{"compound": "Rh(CH2CHCH2)2* on Rh(100)", "method": "rev-vdW-DF2", "shortest bond from adsorbate Rh to surface Rh [Å]": 2.59, "shortest bond from adsorbate C to surface Rh [Å]": 2.11, "shortest bond from adsorbate H to surface Rh [Å]": 1.95, "C-H bond length within the adsorbate [Å]": 1.15, "longest Rh-C bond length within the adsorbate [Å]": 2.40, "longest C-C bond length within the adsorbate [Å]": 1.47}